First-principles data

| Formula | Symmetry | System | Method | Remark | Result |
|---|---|---|---|---|---|
| PbSi5N8 | F-43m, No. 216 | - | PBEsol | - | hole eff. mass (directional harmonic avg.) 0.985 m_0 |
| ordered Ga0.5Al0.5N | P3m1, No. 156 | -2% (0001) biaxial strain | GLLB-SC | - | hole eff. mass (directional harmonic avg.) 0.707 m_0 |
| ordered In0.5Ga0.25Al0.25N | Pm, No. 6 | [010] axis strained uniaxially by +2% | GLLB-SC | - | hole eff. mass (directional harmonic avg.) 0.441 m_0 |
| ordered AlP0.4As0.6 | R3m, No. 160 | - | r2SCAN | - | hole eff. mass (directional harmonic avg.) 0.316 m_0 |
| TlScCs2Cl6 | Fm-3m, No. 225 | +1.6% (001) biaxial strain | LDA | - | hole eff. mass (directional harmonic avg.) 0.615 m_0; strain energy 3.280 meV atom⁻¹; half-trace of the in-plane stress tensor (compression negative) 1.015 GPa |
| BaPO2I | Cmcm, No. 63 | - | r2SCAN+D3(BJ) | - | hole eff. mass (directional harmonic avg.) 2.814 m_0 |
| SbFeO3 | R3m, No. 160 | [0001] axis strained uniaxially by +1.5% | r2SCAN+rVV10 | - | hole eff. mass (directional harmonic avg.) 1.396 m_0; highest spin moment of any atom 3.979 μB |
| InAlSb2 | Pmn21 | - | SCAN | - | hole eff. mass (directional harmonic avg.) 0.114 m_0 |
| ordered Cd0.5Zn0.5Se0.25S0.25Te0.5 | P3m1, No. 156 | - | PBEsol | - | hole eff. mass (directional harmonic avg.) 0.199 m_0 |
| BaSrF4 | P4/nmm | - | WC | doubtful | hole eff. mass (directional harmonic avg.) 3.500 m_0 |
| ordered Hf0.25Zr0.5Ti0.25O2 | I-42m, No. 121 | [001] axis strained uniaxially by +0.8% | PBE | - | hole eff. mass (directional harmonic avg.) 1.712 m_0; strain energy 0.487 meV atom⁻¹; uniaxial stress σ (positive in tension) 1.912 GPa |
| NaLuSSe | I4_1md, No. 109 | - | PBE+rVV10L | - | hole eff. mass (directional harmonic avg.) 0.514 m_0 |
| Au3RbSe2 | P-3m1, No. 164 | +1.2% (0001) biaxial strain | LDA+SOC | - | hole eff. mass (directional harmonic avg.) 0.388 m_0 |
| InGaO3 | R-3 | +1% biaxial strain in the (0001) plane | r2SCAN | - | hole eff. mass (directional harmonic avg.) 1.962 m_0; strain energy 2.588 meV atom⁻¹; half-trace of the in-plane stress tensor (compression negative) 3.881 GPa |
| trigonal antimony(III) iodide | - | - | r2SCAN+D3(BJ) | - | hole eff. mass (directional harmonic avg.) 2.178 m_0 |
| PbSrTiSnO6 | P4/mmm | - | PBEsol | - | hole eff. mass (directional harmonic avg.) 1.211 m_0 |
| PbGe3Si2N8 | Pm, No. 6 | [010] axis strained uniaxially by -3.6% | GLLB-SC | doubtful | hole eff. mass (directional harmonic avg.) 1.513 m_0 |
| Al5InN6 | R3, No. 146 | - | PBEsol | - | hole eff. mass (directional harmonic avg.) 0.804 m_0 |
| cubic scandium sesquioxide | - | - | r2SCAN | doubtful | hole eff. mass (directional harmonic avg.) 1.729 m_0 |
| GeTi2O6 | C2, No. 5 | - | PBEsol | doubtful | hole eff. mass (directional harmonic avg.) 2.689 m_0 |
| Ta3VO10 | Pm | +1.6% biaxial strain in the (001) plane | PBE | doubtful | hole eff. mass (directional harmonic avg.) 2.631 m_0 |
| AlInO3 | R32, No. 155 | +1% (0001) biaxial strain | PBE+D3(BJ) | doubtful | hole eff. mass (directional harmonic avg.) 1.769 m_0 |
| CaCrO4 | I41/amd | -1.5% biaxial strain in the (001) plane | mBJ | doubtful | hole eff. mass (directional harmonic avg.) 5.438 m_0 |
| PbSrTi2O6 | P4mm | - | PBE+U | doubtful | hole eff. mass (directional harmonic avg.) 1.543 m_0 |